Calculated properties

We ran RPBE on AlN (space group P6₃mc) (hexagonal wurtzite, tensile loading parallel to [21̄1̄3], cell otherwise free to deform) (remark: not checked against measurements) and found that its engineering strain at the peak of the tensile stress–strain curve is 22.5 %.

When NiAl (space group Pm3̄m) (tensile loading in the [111] direction, uniaxial stress state) is calculated with RPBE (remark: not checked against measurements; in r2SCAN an instability sets in before the peak), the engineering strain at the peak of the tensile stress–strain curve is 25 %.

We ran r2SCAN meta-GGA on MoSi₂ (space group I4/mmm) (C11b, tension ∥ [110], all other σ_ij = 0) (remark: not checked against measurements; in r2SCAN an instability sets in before the peak) and found that its engineering strain at the peak of the tensile stress–strain curve is 22.5 %.